DFT results

At the PBE+U level, Br6FeRu (C2/m) shows a formation energy per atom of -0.42 eV atom⁻¹.
According to DFT-r2SCAN, As2FeK (Cm) has a formation energy per atom of -0.37 eV atom⁻¹.
At the DFT-r2SCAN level, GaO (Imm2) shows a formation energy per atom of -1.73 eV atom⁻¹.
At the r2SCAN+rVV10 level, RbAlSb2 (Cc) shows a formation energy per atom of -0.42 eV atom⁻¹.
According to DFT-PBE, V3O2N2H (P-6m2) has a formation energy per atom of -1.51 eV atom⁻¹.
According to DFT-r2SCAN, CaFeN2Na (P212121) has a formation energy per atom of -0.42 eV atom⁻¹.
At the DFT-r2SCAN level, Co14La2Zn3 (R3m) shows a formation energy per atom of -0.03 eV atom⁻¹.
According to DFT-r2SCAN, ThMn2Al2 (I4/mmm) has a formation energy per atom of -0.30 eV atom⁻¹.